Computed values

PET-OMAD-S (machine-learned potential) run on hexagonal N₂TaTi (P6̄2m) finished: heat of formation = -1.53 eV per atom
r2SCAN run on trigonal HgSeTeZn (P3m1) finished: heat of formation = -0.41 eV per atom
LDA run on orthorhombic MgO₅V₂ (Cmcm) (remark: doubtful: it includes the strain energy of another functional's geometry) finished: heat of formation = -2.76 eV per atom
r2SCAN run on monoclinic Al₃Ga₂Se₈ (C2/m) finished: heat of formation = -0.76 eV per atom
HSE06 run on hexagonal Mo₂N₅W₃ (P6̄m2) (remark: doubtful: it includes the strain energy of another functional's geometry) finished: heat of formation = -0.12 eV per atom
PET-MAD-S 1.6 (machine-learned potential) run on tetragonal Pb₄Sr (I4/mmm) finished: heat of formation = -0.22 eV per atom
MACE-MPA-0 (machine-learned potential) run on orthorhombic AlBGa₂P₄ (Amm2) finished: heat of formation = -0.28 eV per atom
r2SCAN run on HgCd3Se2Te2 (Cmm2) finished: heat of formation = -0.54 eV per atom
SevenNet-l3i5 (machine-learned potential) run on trigonal CN₃Ta₃V (P3m1) finished: heat of formation = -0.87 eV per atom
LDA run on rhombohedral GaNb₂P (R3̄m) (remark: doubtful: it includes the strain energy of another functional's geometry) finished: heat of formation = -0.49 eV per atom
MACE-MPA-0 (machine-learned potential) run on hexagonal AuLuO₂ (P6₃/mmc) finished: heat of formation = -2.44 eV per atom
MACE-MPA-0 (machine-learned potential) run on tetragonal GaNiY₂ (P4/mmm) finished: heat of formation = -0.49 eV per atom